First-principles data

| Compound | Space group | System | Functional | Remark | Result | experimental value |
|---|---|---|---|---|---|---|
| BaSr₃Ca₂Mo₂O₁₂ | P-4m2 | - | TASK | doubtful: the result may have an error that comes from the set-up or the analysis | effective mass of electrons 1.05 m0 | - |
| NaNCO | Cm | - | DFT-PBE | - | hole conductivity effective mass (directional harmonic mean) 2.636 m0 | - |
| ordered In₂S₁.₅Te₁.₅ | Cm | two-dimensional (2D) nanosheet, 2-layer slab | DFT (LDA) | doubtful: the gap is so narrow that the bands may be crossed or inverted | computed direct band gap 0.061 eV | - |
| GeHf2N4 | P21/m | - | DFT-PBE | doubtful: it includes the strain energy of another functional's geometry | heat of formation -0.97 eV/atom | - |
| α-zirconium (0001) | P6₃/mmc | 12.8 Å thin film | DFT-PBEsol | - | surface energy per unit area 1.75 J/m² | Zr (α (hcp), P63/mmc): mean surface energy = 1.9 J/m² |
| ordered Hf₀.₇₅Zr₀.₂₅C | Pmmm | neutral Hf vacancy defect (site 1 of 2), supercell of 32 atoms | r2SCAN+rVV10 | - | N(E) within ~0.4 eV of EF 0.240 states/eV per atom | - |
| CeZr3O8 | Pm-3m | - | DFT-PBEsol | doubtful: the cell and its end members may not have kept one structure | formation energy referenced to the Fm-3m phases of CeO₂ and ZrO₂ 33.34 meV atom⁻¹ | - |
| CaF2-type platinum dialuminide (111) | - | 17.0 Å thin film | PW91 | - | N(E) within ~0.2 eV of EF 0.418 states/eV per atom | - |
| germanium(II) sulfide | - | two-dimensional (2D) nanosheet | HSE06@PBE | - | conduction band minimum below the vacuum level 3.07 eV | - |
| SbIn2As3 | P-6m2 | - | DFT (LDA) | - | N(E) within ~0.4 eV of EF 0.407 states/eV per atom | - |
| TiSiGe (110) | F222 | 6.3 Å thin film | DFT-PBEsol | - | N(E) within ~0.2 eV of EF 0.505 states/eV per atom | - |
| zinc metagermanate ilmenite | - | In substituting for Ge, 1 of 8 replaced | DFT-PBE | - | cell spin magnetic moment 1 μB; largest atomic spin magnetic moment 0.081 μB | - |